Computed values

When silicon at the symmetric [001] tilt boundary Σ13 (510) of bcc molybdenum (interstitial solute, N/A = 1.32 nm⁻²) is calculated with PBEsol + Landauer transport (remark: the same calculation in r2SCAN missed its lab check on pure metals' clean boundaries; may not be converged), the change in specific resistance relative to the clean grain boundary is 0.057 fΩ m², the specific resistance is 0.617 fΩ m², the electron reflection coefficient R (mean) is 44.0 % and the areal Landauer conductance is 0.7125 ×10¹⁵ S/m².
We ran PBEsol + Landauer transport on Cl at the asymmetric 52.2° grain boundary (3 -4 0)/(2 -11 10) (Σ75) in fcc Cu (minimum-energy arrangement found, solute density 2.09 atoms nm⁻²) (remark: the same calculation in r2SCAN missed its lab check on pure metals' clean boundaries; the solute changed the boundary's structure) and found that its change in specific resistance relative to the clean grain boundary is 0.224 fΩ m², its specific resistance is 0.420 fΩ m², its electron reflection coefficient R (mean) is 32.9 % and its areal Landauer conductance is 0.7843 ×10¹⁵ S/m².
We ran r²SCAN + Landauer transport on the hcp Ru (11-23)[1-100] symmetrical tilt grain boundary containing Co (Ru-site substitution, solute areal density 1.21 nm⁻²) (remark: this method missed its lab check on pure metals' clean boundaries; what a magnetic solute adds depends strongly on the functional; the functionals differ on the solute's moment; may not be converged) and found that its change in specific resistance relative to the clean grain boundary is 0.009 fΩ m², its specific resistance is 0.659 fΩ m², its electron reflection coefficient R (mean) is 53.4 % and its areal Landauer conductance is 0.8113 ×10¹⁵ S/m².